Calculations on AcLa3Ru [C2/m] with DFT (r2SCAN) yield a density of states at the Fermi energy including spin-orbit interaction of 1.07 per eV per atom. Calculations on SSn2Sr2Y2 [I4/mmm] with DFT (r2SCAN) yield an unscreened plasma energy of the conduction electrons of 1.82 eV, a minimum Drude plasma frequency over polarization directions of 1.29 eV, a ħω of the lowest plasmon of 12.43 eV, a solar absorptance at zero transmittance of 58 %, a fraction of daylight transmitted by a 10-nm-thick film of 36 % and a width of the hyperbolic region of 0.00 eV.